ordered Ga$_{0.625}$Al$_{0.375}$N [P3m1], neutral Al-on-Ga antisite (Al$_\text{Ga}$) (site 5 of 5), 48-atom supercell, referenced to the pure elements; PBE; energy of formation -1.87 eV
WNb$_3$Te$_6$S$_2$, free-standing 2D crystal; r²SCAN+rVV10 (remark: doubtful: it includes the strain energy of another functional's geometry); formation energy from the elements -0.52 eV atom⁻¹